First-principles data

We ran DFT-r2SCAN on lanthanum silver arsenide (LaAgAs2) (Pbcm) and found that its elastic stiffness C11 is 139 GPa, its elastic stiffness C12 is 49.4 GPa, its elastic stiffness C13 is 38.7 GPa, its elastic stiffness C22 is 108 GPa, its elastic stiffness C23 is 43.5 GPa and its elastic stiffness C33 is 147 GPa.
When yttrium scandium tungsten nitride (YScW2N6) (C2/c) is calculated with DFT-r2SCAN, the elastic stiffness C44 is 55.0 GPa, the elastic stiffness C55 is 58.5 GPa, the elastic stiffness C66 is 81.7 GPa, the elastic stiffness C15 is 9.8 GPa, the elastic stiffness C25 is 0.5 GPa and the elastic stiffness C35 is 6.2 GPa.
When Y3InSe2 (Immm) is calculated with r²SCAN+rVV10, the elastic stiffness C44 is 28.9 GPa, the elastic stiffness C55 is 80.1 GPa and the elastic stiffness C66 is 27.8 GPa.
When C12H10BrCuN6 (P-1) is calculated with r²SCAN+rVV10, the elastic stiffness C11 is 19.2 GPa, the elastic stiffness C12 is 11.1 GPa, the elastic stiffness C13 is 9.8 GPa, the elastic stiffness C22 is 41.5 GPa, the elastic stiffness C23 is 29.9 GPa and the elastic stiffness C33 is 42.5 GPa.